{"formula": "Au3Sb2Sn2", "sg": "No. 12", "xc": "r2SCAN+rVV10", "occupation n_5s per Sb atom": 1.8, "normalized first moment of the occupied Sb 5s projected density of states about E_F [eV]": -9.43, "occupation n_5p per Sb atom": 3.4, "normalized first moment of the occupied Sb 5p projected density of states about E_F [eV]": -3.42}
{"formula": "C2H6N3O4PS", "sg": "No. 9", "xc": "r2SCAN+rVV10", "occupation n_2p per C atom": 2.4, "band center ε_2p − E_VBM of occupied C states [eV]": -5.59, "occupation n_1s per H atom": 0.5, "band center ε_1s − E_VBM of occupied H states [eV]": -7.71, "occupation n_3p per P atom": 1.1, "band center ε_3p − E_VBM of occupied P states [eV]": -5.50}
{"formula": "Na2MnCr2Se6", "sg": "C2/m", "xc": "r²SCAN", "occupation n_3d per Mn atom": 5.3, "band center ε_3d − E_VBM of occupied Mn states [eV]": -3.63, "occupation n_3d per Cr atom": 4.7, "band center ε_3d − E_VBM of occupied Cr states [eV]": -2.22, "occupation n_4p per Se atom": 4.7, "band center ε_4p − E_VBM of occupied Se states [eV]": -2.82}
{"formula": "C7H8BBrO3", "sg": "No. 2", "xc": "r2SCAN+rVV10", "occupation n_2p per O atom": 4.7, "band center ε_2p − E_VBM of occupied O states [eV]": -4.74, "occupation n_4p per Br atom": 5.0, "band center ε_4p − E_VBM of occupied Br states [eV]": -2.50}
{"formula": "Al2Pt8Ta", "sg": "No. 12", "xc": "r²SCAN", "occupation n_5d per Ta atom": 3.7, "normalized first moment of the occupied Ta 5d projected density of states about E_F [eV]": -3.63, "occupation n_5d per Pt atom": 9.0, "normalized first moment of the occupied Pt 5d projected density of states about E_F [eV]": -3.58, "occupation n_3p per Al atom": 2.2, "normalized first moment of the occupied Al 3p projected density of states about E_F [eV]": -4.79}
{"formula": "ordered Pd3Ga0.75Al0.25", "sg": "No. 123", "xc": "r²SCAN", "occupation n_4d per Pd atom": 9.3, "normalized first moment of the occupied Pd 4d projected density of states about E_F [eV]": -2.75, "occupation n_4s per Ga atom": 1.2, "normalized first moment of the occupied Ga 4s projected density of states about E_F [eV]": -6.44, "occupation n_4p per Ga atom": 1.9, "normalized first moment of the occupied Ga 4p projected density of states about E_F [eV]": -3.84}
{"formula": "FeH6Li3Na", "sg": "No. 166", "xc": "r²SCAN", "occupation n_3d per Fe atom": 7.3, "band center ε_3d − E_VBM of occupied Fe states [eV]": -0.71, "occupation n_1s per H atom": 1.4, "band center ε_1s − E_VBM of occupied H states [eV]": -3.64}
{"formula": "Ni4Rh", "sg": "No. 87", "xc": "r²SCAN", "occupation n_3d per Ni atom": 8.8, "normalized first moment of the occupied Ni 3d projected density of states about E_F [eV]": -2.31, "occupation n_4d per Rh atom": 8.4, "normalized first moment of the occupied Rh 4d projected density of states about E_F [eV]": -3.18}
{"formula": "B2CaPd8Y", "sg": "No. 191", "xc": "r²SCAN", "occupation n_4d per Y atom": 1.7, "normalized first moment of the occupied Y 4d projected density of states about E_F [eV]": -2.31, "occupation n_4d per Pd atom": 9.3, "normalized first moment of the occupied Pd 4d projected density of states about E_F [eV]": -3.20, "occupation n_2p per B atom": 2.4, "normalized first moment of the occupied B 2p projected density of states about E_F [eV]": -4.71}
{"formula": "Co2ZnGa", "sg": "P4/mmm", "xc": "r²SCAN", "occupation n_3d per Co atom": 8.0, "normalized first moment of the occupied Co 3d projected density of states about E_F [eV]": -1.66, "occupation n_3d per Zn atom": 9.9, "normalized first moment of the occupied Zn 3d projected density of states about E_F [eV]": -7.17, "occupation n_4s per Ga atom": 1.2, "normalized first moment of the occupied Ga 4s projected density of states about E_F [eV]": -7.45}
{"formula": "Ge13Ir4Tm3", "sg": "No. 223", "xc": "r²SCAN", "occupation n_5d per Tm atom": 2.2, "normalized first moment of the occupied Tm 5d projected density of states about E_F [eV]": -3.82, "occupation n_5d per Ir atom": 8.0, "normalized first moment of the occupied Ir 5d projected density of states about E_F [eV]": -3.80, "occupation n_4s per Ge atom": 1.4, "normalized first moment of the occupied Ge 4s projected density of states about E_F [eV]": -8.75}
{"formula": "TaTi", "sg": "No. 11", "xc": "r²SCAN", "occupation n_3d per Ti atom": 2.9, "normalized first moment of the occupied Ti 3d projected density of states about E_F [eV]": -1.28, "occupation n_5d per Ta atom": 4.1, "normalized first moment of the occupied Ta 5d projected density of states about E_F [eV]": -1.70}
{"formula": "NbCr4Al", "sg": "F-43m", "xc": "r²SCAN", "occupation n_4d per Nb atom": 4.3, "normalized first moment of the occupied Nb 4d projected density of states about E_F [eV]": -2.07, "occupation n_3d per Cr atom": 5.2, "normalized first moment of the occupied Cr 3d projected density of states about E_F [eV]": -1.96, "occupation n_3p per Al atom": 2.3, "normalized first moment of the occupied Al 3p projected density of states about E_F [eV]": -3.23}
{"formula": "O7Rb3U2", "sg": "No. 63", "xc": "r2SCAN+U", "occupation n_2p per O atom": 4.7, "band center ε_2p − E_VBM of occupied O states [eV]": -2.78}
{"formula": "ordered Mg0.5Hg0.5Se", "sg": "No. 122", "xc": "r2SCAN+rVV10", "occupation n_5d per Hg atom": 10, "band center ε_5d − E_VBM of occupied Hg states [eV]": -6.08, "occupation n_4p per Se atom": 5.2, "band center ε_4p − E_VBM of occupied Se states [eV]": -1.90}
{"formula": "C14H15Br2NO", "sg": "No. 2", "xc": "r2SCAN+rVV10", "occupation n_2p per C atom": 2.8, "band center ε_2p − E_VBM of occupied C states [eV]": -4.81, "occupation n_1s per H atom": 0.7, "band center ε_1s − E_VBM of occupied H states [eV]": -5.03, "occupation n_2p per O atom": 4.7, "band center ε_2p − E_VBM of occupied O states [eV]": -2.72}